Calculations on the reaction CCCH2CHC(O)O* → CCCH2CC(O)O* + H* on Ir(100) with rev-vdW-DF2 (remark: this method missed its lab check) yield a forward activation barrier from the adsorbed reactant of 0.52 eV.
With RPBE, we obtain for Mo transport along the Σ5 (001) twist grain boundary in fcc Rh (remark: the same calculation in r2SCAN missed its lab check) an energy of Mo in the substitutional position above its ground-state configuration there of 0.00 eV, an excess energy of the Mo_Rh–V_Rh defect complex over the most favorable Mo state there of 1.22 eV and an energy of the Mo interstitial/interstitialcy relative to the lowest-energy Mo configuration there of 1.59 eV.
With transition-state theory on HSE06-D3(BJ)//r2SCAN+rVV10, we obtain for the reaction Si-O-H* + Ti(OMe)4 → Si-O-Ti(OMe)3* + MeOH (next cycle's ligand exchange; following O-H* + SiCl4 → O-SiCl3* + HCl and then O-SiCl3* + H2O → O-SiCl2(OH)* + HCl and then O-SiCl2(OH)* + H2O → O-SiCl(OH)2* + HCl and then O-SiCl(OH)2* + H2O → O-Si(OH)3* + HCl; the grafted Si is bonded to one O of the surface) on α-cristobalite SiO2(101) with 4.9 single silanols per nm² (1.63 nm² cell) (remark: r2SCAN+rVV10 missed its lab check on barriers; the products lie above the transition state) a log10 surface reaction rate constant (s⁻¹, from the adsorbed state, 100 °C) of 8.8, a log10 surface reaction rate constant (s⁻¹, from the adsorbed state, 200 °C) of 9.7, a log10 surface reaction rate constant (s⁻¹, from the adsorbed state, 300 °C) of 10.3 and a log10 surface reaction rate constant (s⁻¹, from the adsorbed state, 400 °C) of 10.7.
Calculations on a Cu atom (in C5HCuF6O2; bonded to 2 O, and to 3 Si of the surface) of the adsorbed product of the step Si-H* + Cu(hfac)2 → Si-Cu(hfac)* + Hhfac on H–Si(100)(2×1) with one Si–H bond per dimer atom (0.85 nm⁻² coverage) with PBEsol ΔSCF on r2SCAN+rVV10 geometries (remark: not checked against measurements; the product may have lower forms; less sure for a transition metal in a compound) yield a core-level Cu 2p3/2 binding-energy shift (relative to Cu bonded to 2 O and 2 C in gaseous Cu(hfac)(vtms)) of -2.15 eV.
With PBEsol at r2SCAN's lattice, we obtain for interstitial H next to the Te vacancy in cadmium telluride (charge +1, C2v symmetry, local vibrational mode: the 2nd highest of 3, a bend or wag of H across its bonds to Cd and Cd) an ω_harm (64-site cell, 1 k-point) of 627 cm-1.
Calculations on the etch step H2O2(g) → H2O (near the surface, with no covalent bond to it) + O (on the site's neighbour Si and a further Ge), with the surface's Si-Ge parted (the first reaction of H2O2 near the Si-Si back bond of (*Ge)(*GeH)(*Si)SiH) on (2×1)-reconstructed Si0.5Ge0.5(100) surface with each dimer atom terminated by one hydrogen atom (near the site: one Si that starts bonded to Si at 2.36, Si at 2.36, Si at 2.39 and Ge at 2.41 Å, 1.22 nm² cell) with rev-vdW-DF2//r2SCAN+rVV10 (remark: r2SCAN+rVV10 missed its lab check on barriers; another bond may react more easily; one random arrangement of the alloy) yield an activation barrier relative to the adsorbed reactants of 0.52 eV, an E_TS (relative to separated reactants) of 0.24 eV, a backward barrier of 4.18 eV and an overall activation energy (maximum energy increase from any state to any subsequent state) of 0.52 eV.
With r2SCAN, we obtain for Na replacing In in c-indium sesquioxide (charge 0, C2 symmetry, atom: the defect's Na, with 6 O as neighbours) a highest single-atom vibrational wavenumber with all other atoms frozen of 319 cm-1, a second-highest vibrational wavenumber from the single-atom partial Hessian (all other atoms frozen) of 298 cm-1 and an Einstein-oscillator wavenumber ν̃_E for one atom vibrating along its axis of smallest force constant in an otherwise rigid lattice of 244 cm-1.
With DD-PBE0 on r2SCAN geometries, we obtain for iridium interstitial in amorphous ZrSiO4 (net charge +1, Fermi energy at midgap, cell average over ground-state sites) (remark: not checked against measurements; a learned potential made the glass) a dissolution energy with respect to a free Ir atom of -3.95 eV.
With BEEF-vdW on rev-vdW-DF2 geometries, we obtain for an ordered monolayer of the amine C4H11N (R-NH2 → RNH2*, R = butyl) on clean TiN(100) (surface density 3.74 molecules per nm², 1 in each cell) (remark: this kind of calculation missed its lab check; such changes were mostly too negative; its size may be too small, as electrons can leak through the layer) a work function change upon coating of -1.32 eV.
With r2SCAN+rVV10, we obtain for the reaction O(surface) + 2 HCl(g) → 2 Cl(surface) + H2O(g) on Cu2O(111) from a bare start, with 2.4 O per nm² substituted, each by 2 Cl (A = 1.24 nm² per surface cell) (remark: not checked against measurements; a rebuilt layer, which a real surface needn't reach) a ΔE_r averaged over coverage from 0 to this value of -2.74 eV and an average reaction energy from 0.8 per nm² to this coverage of -2.50 eV.
With r2SCAN+rVV10, we obtain for atomic Fe on a single HfS2 sheet (1T polytype, isolated adatom) (remark: this method missed its lab check on metal adatoms) an adsorption energy referenced to the isolated gas-phase atom (negative if bound) of -3.613 eV.
With PBEsol on rescaled r2SCAN geometries, we obtain for a free-standing 1.13 nm thick (112) film of NbAs (space group I41md) (10 atomic layers, unlike faces with the top one Nb-terminated, with 3.2 N atoms/nm² adsorbed in an ordered layer on the top face, 300 K, current along [11-1]) (remark: not checked against measurements; functionals differ widely on its moments) a conductance per unit width in the ballistic limit of 2.81 G₀/nm, a ballistic conductance normalised to cross-sectional area of 0.194 ×10¹⁵ S/m², a per-area ballistic conductance ratio (G/A)/(G/A)_bulk of 5.95, a σ/σ_bulk in the constant relaxation time approximation with τ = τ_bulk of 3.33 and a ballistic conductance relative to the clean film along the same crystal direction of 0.994.
With rev-vdW-DF2, we obtain for the reaction HfCp2(NH)Cl* → HfCp2NCl* + H* on Hf/N-terminated HfN(100) (remark: this method puts whole depositions too far uphill) a reaction energy at infinite separation of the adsorbed species of 0.26 eV.
Calculations on amorphous VSi2 (melt-quenched, begun with parallel moments, atoms at rest, two spin channels in parallel) with PBEsol + Kubo-Greenwood (remark: this method missed its lab check on glasses; spin mixing could raise it; such Si-rich glasses come out far too low; not fully relaxed; a learned potential made the glass) yield a residual resistivity of 198 uOhm cm.
With LDA, we obtain for the SnSSe/PtSe2 heterobilayer (SnSSe on top, ordered S-Sn-Se from the bottom) under interlayer sliding from AbC AbC to AbC BcA stacking (stacking notation starts at the bottom, capitals mark anions, common in-plane lattice imposed on the layers) (remark: not checked against measurements) a unit-cell parameter of 3.687 Å.
Calculations on CHOH adsorbed on Ru(0001) precovered with 2.9 PF3 per nm² (1.02 nm² cell) with rev-vdW-DF2 (remark: an adsorbed state may be short-lived) yield a nearest surface Ru distance from adsorbate C of 2.07 Å, a nearest surface Ru distance from adsorbate O of 2.21 Å, a length of the C–H bond in the adsorbed state of 1.10 Å, a length of the C–O bond in the adsorbed state of 1.45 Å and a length of the O–H bond in the adsorbed state of 0.98 Å.
Calculations on heavily doped AlP (F-43m) with 3.12% substitution of Al by Si ([Si] = 7.6×10²⁰ cm⁻³) (without spin-orbit coupling, periodic arrangement of neutral dopant atoms, undoped bulk r2SCAN cell dimensions) with LAK on r2SCAN geometries (remark: not checked against measurements) yield a penetration of the Fermi level into the conduction band of the impurity-free host with as many electrons in a uniform positive background of 0.324 eV.
With RPBE, we obtain for Ga on Ni's site next to a vacancy of Ni in Ni (space group Fm-3m) (in the lowest form on its migration path) a local moment of the impurity atom of -0.1 μ_B and a ΔM_tot (defective minus pristine cell) of -2.7 μ_B.
Calculations on Hf on Mo's site near the interface of amorphous HfO2 on monolayer MoS2 (3.0 Å into the monolayer MoS2 from interface 2, at a site bonded to 6 S, Fermi level at the VBM of monolayer MoS2, against hcp Hf and bcc Mo) with HISS (remark: one site in one model; a broken-symmetry spin state; a hybrid's energy for a metal is a doubtful reference; not checked against measurements) yield an E^f (q = 0) of -0.49 eV.
Calculations on cation-codoped polar orthorhombic HfO2 containing Ba (3.12% of cation sites) and Ta (6.25% of cation sites) (0 GPa, Hf29Ta2BaO64 quasirandom supercell, single configuration, single domain, 1-axis on the long axis, 3-axis on the polarization vector as defined from cubic fluorite) with r2SCAN+rVV10 (remark: not checked against measurements) yield an e33 of -1.49 C/m², an e31 of -1.84 C/m², an e32 of -1.51 C/m², an e15 of -0.22 C/m² and an e24 of 0.72 C/m².
Calculations on interstitial H next to Sn replacing Hf in monoclinic hafnium dioxide (space group P21/c, no. 14) (N↑ − N↓ equivalent to 0 μB at q = -1 and 1 μB at q = -2, higher-lying local minimum at q = -1) with r2SCAN (remark: one charge is never the lowest (negative U); the pair isn't bound at some charges; the host also self-traps holes; such barriers missed their lab check, and real ones can be far lower) yield a classical barrier to hole trapping by the defect in charge state -2, from configuration-coordinate curves of 2.00 eV.
With PBE0-D3(BJ)//ωB97X-D3(BJ), we obtain for the product complex of the gas-phase ligand exchange InF3 + BCl3 → InClF2 + BCl2F (singlet) (remark: not checked against measurements) an enthalpy relative to the separated reactants at 298 K of -188.9 kJ/mol.
Calculations on Al(acac) adsorbed on Al/Cu-terminated η2-CuAl(001) (axes b < c < a) (acac: acetylacetonate) with rev-vdW-DF2 yield a longest intra-adsorbate C-O bond length of 1.48 Å.
With r2SCAN, we obtain for cation-codoped polar orthorhombic Hf0.5Zr0.5O2 containing Al (6.25% of cation sites) and P (6.25% of cation sites) (0 GPa, Hf14Zr14Al2P2O64 quasirandom supercell, single configuration, single domain, 1-axis on the long axis, 3-axis on the polarization vector as defined from cubic fluorite) (remark: not checked against measurements; functionals disagree widely) an effective piezoelectric coefficient d33,f of a clamped film along c of -4.24 pm/V.
With one-shot HSE06 on r2SCAN+rVV10 orbitals and geometries, we obtain for a free-standing (001) slab of polar orthorhombic (Pca21) HfO2 with 6 cation layers (c-polar, 1×2 cell, 2 OH⁻ on the +P face and 2 H⁺ on the −P face, 1 Ta-for-Hf and 1 N-for-O per 52 Å² cell, dopants in the surface cation layer at the −P end) (remark: the same calculation in r2SCAN+rVV10 missed its lab check) an E_seg relative to the middle of the film (negative means favorable) of -1.101 eV per Ta.
Calculations on the band of the S-H stretch of SH bonded to three Mo (one mode per cell) at the reacting site after the step H2S → SH* + H* (H2S dissociates at a bond to H) on Mo(110)-(2×1)-O with O in threefold hollows at half-monolayer coverage (A_cell = 1.1 nm²) with rev-vdW-DF2 (remark: the product may have lower forms) yield a mean length of the bonds involved in the stretch of 1.376 Å.
Calculations on [Fe(C6H5O2)(H2O)4]+ in water (octahedral, quintet, ligand bound by 1 phenolic O and 1 phenolic OH, protonated at coordinated phenolic O; ligand, in any protonation state: catecholate) with B3LYP-D4/C-PCM with no outer waters yield a distance from the most positive H to its bonded O atom of 0.970 Å, a zero-point energy correction of 509.9 kJ/mol and a Fe coordination number of 6.
Calculations on an O atom (neighbours Ga at 1.81 Å (which has 4 O), In at 2.19 Å (5 O), In at 2.37 Å (7 O); 2.48 Å from the defect) at an O vacancy holding two H (charge 0; as two H on metals; the missing O was bonded to 2 In and 2 Ga; nearest metals Ga at 1.8 Å, In at 2.3 Å, Ga at 2.5 Å, In at 2.6 Å and Ga at 3.5 Å) in indium gallium oxide (amorphous, 3 In per 1 Ga) with HSE06 on r2SCAN geometries (remark: such values missed their lab check; a learned potential made the glass; the sign means little, as η is near 1) yield a C_Q (e²qQ/h) of ¹⁷O of 5.58 MHz and an asymmetry η_Q of the quadrupole coupling tensor of 0.92.
Calculations on the dissociation of adsorbed Al(N(CH3)2)2Cl into adsorbed Al(N(CH3)2)2 and Cl on Al-terminated NiAl(100) with harmonic transition-state theory on r2SCAN+rVV10//rev-vdW-DF2 (remark: the same calculation in rev-vdW-DF2 missed its lab check on barriers) yield a 200 °C forward rate constant, log10(k/s⁻¹) of 5.4, a 300 °C forward rate constant, log10(k/s⁻¹) of 7.0, a 400 °C forward rate constant, log10(k/s⁻¹) of 8.1, a lg(k_rev/s⁻¹) at 300 °C, site-normalised, unit coverages of 7.9 and a log10 of the reaction probability per incident gas molecule at 300 °C of 0.0.
With PW6B95-D3(BJ)//ωB97X-D3(BJ), we obtain for the gas-phase protolysis Mo(CH2CHCH2)Cp(CO)2 + (CH3)2NNH2 → Mo(CH3N(CH3)NH)Cp(CO)2 + CH3CHCH2 (remark: the same calculation in ωB97M-V missed its lab check on transition metals' reaction enthalpies) an enthalpy of reaction at 298 K of 0.7 kJ/mol.
With collision theory for hard spheres 5 Å across, we obtain for MoH2(O)Cl2 + AlH3 → MoH3(O)Cl + AlH2Cl (gas-phase ligand exchange) (remark: not checked against measurements; no saddle was found, and the real rate may be far lower; the pair may lose H2 instead; one step's saddle wasn't found in DFT; the pair may be trapped as a complex) a log10 of an upper limit on the rate constant (cm³ molecule⁻¹ s⁻¹) at 100 °C in the high-pressure limit of -9.4, a log10 of an upper limit on the rate constant (cm³ molecule⁻¹ s⁻¹) at 200 °C in the high-pressure limit of -9.3, a log10 of an upper limit on the rate constant (cm³ molecule⁻¹ s⁻¹) at 300 °C in the high-pressure limit of -9.3 and a log10 of an upper limit on the rate constant (cm³ molecule⁻¹ s⁻¹) at 400 °C in the high-pressure limit of -9.2.
Calculations on the etch step (*N)(*O)2Si(NH2) + HF(g) + NH3(g) → (*O)2SiF(NH2) + *NH + NH3(g) (HF breaking the Si-N back bond, with NH3 as the proton's relay) on amorphous Si2N2O with NH2, OH and NH surface densities of 1.7, 3.4 and 3.4 nm⁻², respectively (Si center, neighbors before reaction O (1.63 Å), O (1.64 Å), N (1.71 Å) and N (1.72 Å), scission of the 1.72 Å bond, 1.18 nm² cell) with r2SCAN+rVV10 (remark: its edge-sharing tetrahedra may be unusually reactive; one patch of a glass that a learned potential made; one site of one small amorphous model; the surface is metastable, as it has a lower form) yield a zero-point vibrational energy (ZPVE) correction to the reaction energy, with reactants and products at infinite separation of 0.15 eV.